Computed values

Calculations on a S-for-Te substitution (site 1 of 3) in Sc4SiTe3 (P2/c) (site fraction 1/12) with HSE yield a density of states N(E) averaged over approximately EF ± 0.4 eV of 0.356 states/eV per atom.

With HSE, we obtain for SnGe11 (Pm) a density of states N(E) averaged over approximately EF ± 0.4 eV of 0.020 states/eV per atom.

With SCAN+rVV10, we obtain for a neutral Al vacancy defect (next to 3 Ni and 3 Pd) in Zr2Pd3NiAl2 (P3m1) (32-atom simulation cell) a density of states N(E) averaged over approximately EF ± 0.4 eV of 0.544 states/eV per atom.

Calculations on TiCu5 (F-43m) with GGA-PBEsol yield a density of states N(E) averaged over approximately EF ± 0.4 eV of 0.591 states/eV per atom.

Calculations on an In-for-Sn substitution in Au5Ag5Sn2 (C2/m) (site fraction 1/6) with GGA-PBEsol yield a density of states N(E) averaged over approximately EF ± 0.4 eV of 0.291 states/eV per atom.

Calculations on a Sb-for-Sn substitution in SnGe4 (C2/m) (site fraction 1/6) with r²SCAN yield a density of states N(E) averaged over approximately EF ± 0.4 eV of 0.201 states/eV per atom.

Calculations on Hf6CuAs2 (P31m) with r2SCAN+rVV10 yield a density of states N(E) averaged over approximately EF ± 0.4 eV of 0.613 states/eV per atom.

With r²SCAN, we obtain for a Ti-for-Sc substitution in Sc2Zr3N4 (P-3m1) (site fraction 1/8) a density of states N(E) averaged over approximately EF ± 0.4 eV of 0.359 states/eV per atom, a degree of spin polarisation around EF of -6.41 % and a highest spin moment of any atom of 0.074 μ_B.

Calculations on a Rh-for-Bi substitution in Bi2O2Te (I4/mmm) (site fraction 1/10) with LDA yield a density of states N(E) averaged over approximately EF ± 0.4 eV of 0.492 states/eV per atom, a degree of spin polarisation around EF of -10.27 %, a total spin magnetic moment of the cell of 1.219 μ_B and a highest spin moment of any atom of 0.523 μ_B.

Calculations on a Pb-for-Cu substitution in Cu3AsS4 (P-43m) (site fraction 1/12) with BEEF-vdW yield a density of states N(E) averaged over approximately EF ± 0.4 eV of 0.433 states/eV per atom.

Calculations on a Hf-for-Zr substitution in ZrIr3B4 (P6_3/m) (dopant: Hf, 16.7%) with HSE yield a density of states N(E) averaged over approximately EF ± 0.4 eV of 0.208 states/eV per atom.

Calculations on a Sn-for-Pb substitution in LaPdPb (P31m) (site fraction 1/9) with HSE yield a density of states N(E) averaged over approximately EF ± 0.4 eV of 0.307 states/eV per atom.